Calculated properties

## intermetallic MnCoPd3Ni3 (space group P4mm)
PET-OMat-S (machine-learned potential) results
second-order elastic constant C44: 101.9 GPa

## intermetallic MnFeNi6 (space group Fm-3m)
DFT (r2SCAN) results
second-order elastic constant C44: 150.5 GPa
max. atomic spin moment ms: 3.522 Bohr magnetons
Poisson's ratio (Hill): 0.275
vL (polycrystal): 6.267 km s⁻¹
shear sound speed (polycrystalline): 3.489 km s⁻¹
Debye temperature ΘD from the average sound velocity: 520.0 K

## intermetallic CoCuMo2 (space group P4/mmm)
SevenNet-0 (machine-learned potential) results
second-order elastic constant C44: 84.14 GPa
Poisson's ratio (Hill): 0.436
vL (polycrystal): 6.006 km s⁻¹
shear sound speed (polycrystalline): 2.019 km s⁻¹
Debye temperature ΘD from the average sound velocity: 289.9 K

## ordered AlAs0.25Sb0.75 (space group P-43m)
PBE+D3(BJ) results
second-order elastic constant C44: 39.47 GPa